HSE06 hybrid DFT predicts that Na2LiBa4AgTe4F4 [P-4m2] has a computed energy band gap of 3.0 eV. r2SCAN meta-GGA predicts that the (10-12) surface of trigonal intermetallic PdCu2Be3 [No. 164] has an E_vac − E_F of 5.0 eV. r²SCAN+rVV10 gives triclinic BiMg2HgAl5Te9 [No. 1] a magnetic moment of 0.0 Bohr magnetons per atom. r²SCAN+rVV10 predicts that orthorhombic Ag2ZnSnTe2S2 [No. 42] has a volume per atom of 27 Å^3/atom. r2SCAN meta-GGA predicts that triclinic Na15Mg4Al7Sn4O30 [No. 1] has a shear modulus of 33 GPa and a modulus of elasticity of 85 GPa. r2SCAN meta-GGA gives tetragonal calcium scandium germanide CaScGe [No. 139] a volume per atom of 25 Å^3/atom. r2SCAN meta-GGA predicts that monoclinic calcium tetrafluoroborate [No. 14] has a density of 2.62 g cm⁻³, an energy above the lowest-energy combination of other phases of 6 meV atom⁻¹ and a cohesive energy E_c of 5.41 eV/atom. r2SCAN meta-GGA predicts that tetragonal hafnium palladium telluride HfPd5Te2 [No. 139] has a density of 9.87 g cm⁻³, a cohesive energy E_c of 4.58 eV/atom and a Fermi-level density of states of 0.341 per eV per atom. r2SCAN meta-GGA predicts that trigonal indium tin telluride In2Sn4Te [No. 164] has an E_form of -0.1 eV/atom. DFT (PBEsol) gives the (112) surface of tetragonal lanthanum protactinium oxide LaPaO4 [No. 141] a valence band maximum below the vacuum level of 6.1 eV. r2SCAN meta-GGA gives triclinic Ni20Pt4Ge22BAs [No. 1] an E_form of -0.3 eV/atom. r2SCAN meta-GGA gives hexagonal titanium gold carbide Ti3Au2C2 [No. 186] a bulk modulus K of 175 GPa. DFT (PBEsol) predicts that tetragonal intermetallic Ta10NbPd [No. 123] has a shear modulus of 71 GPa and a modulus of elasticity of 192 GPa. r2SCAN meta-GGA predicts that Ag2Te2O7 [Imma] has a volume per atom of 13 Å^3/atom. r²SCAN+rVV10 predicts that tetragonal La32NTe23 [No. 82] has a density of 7.05 g cm⁻³, an energy above the lowest-energy combination of other phases of 65 meV atom⁻¹, a cohesive energy E_c of 5.04 eV/atom and a Fermi-level density of states of 0.39 per eV per atom. DFT-LDA predicts that the H interstitial (H_i) in cubic nickel aluminum germanide Ni4Al3Ge [No. 229] has a binding energy of an extra hydrogen atom to the host lattice of -0.62 eV, a partial atomic volume of a single added H atom of 3.8 Å^3 and a difference in total cell magnetic moment (with minus without one interstitial H atom) of 0.00 μ_B. RPBE predicts that the (110) surface of aluminium arsenide has a RPBE-calculated chlorine adsorption energy ΔE_Cl* of -0.39 eV. r2SCAN meta-GGA gives trigonal Pb2Al6SnSi6O24 [No. 147] an equilibrium morphology flatness of 3.56, an area fraction of the dominant facet family in the Wulff shape of 61 %, a ⟨γ⟩_Wulff of 0.50 J m⁻² and a formation energy of a 5 nm nanoparticle of -2.793 eV/atom. HSE06 with spin-orbit coupling gives trigonal Ge3Se2S [No. 156] a computed energy band gap of 0.6 eV. r²SCAN+rVV10 predicts that the (20-1) surface of monoclinic Sc5Se6S2 [No. 4] has an E_vac − E_F of 5.8 eV. HSE06 hybrid DFT predicts that orthorhombic chromium titanium oxide CrTi3O8 [No. 65] has a magnetic moment of 0.0 Bohr magnetons per atom. r²SCAN+rVV10 predicts that a neutral Ag vacancy in AgPt2IrSe6 [P-31m] has a change in net magnetic moment per vacancy of 0.00 μ_B. r2SCAN meta-GGA predicts that Nb4O9(O2) [C2] has a magnetic moment of 0.0 Bohr magnetons per atom. HSE06 hybrid DFT predicts that cubic calcium platinum titanium oxide CaPt3Ti4O12 [No. 204] has a volume per atom of 10 Å^3/atom.